Task: estimate the Boltzmann equation in r2SCAN+U, with Li's mass set to 28 result for LiCo4AlO8 in F-43m (temperature: 300, grain: 20, mass of: Li, mass: 28.0).
Answer: relative coherence contribution to the lattice thermal conductivity at 300 K (BTE, r2SCAN+U, mass of one element modified) 1.00 %, 4ph share of the total scattering rate of heat-carrying phonons at 300 K (r2SCAN+U phonon BTE, mass substitution on one element) 3.0 %, phonon mean free path at 50% cumulative lattice thermal conductivity at 300 K (BTE, r2SCAN+U, one element's mass changed) 230.4 nm, a-axis phonon thermal conductivity κ_ph at T = 300 K (Boltzmann transport, r2SCAN with Hubbard U, one element's mass artificially changed) 66.34 W m⁻¹ K⁻¹, lattice thermal conductivity along the b axis at 300 K (BTE, r2SCAN+U) with the atomic mass of one element modified 66.34 W m⁻¹ K⁻¹ and r²SCAN+U Boltzmann transport lattice thermal conductivity κ_lat along c at 300 K with one element assigned a different mass 66.34 W m⁻¹ K⁻¹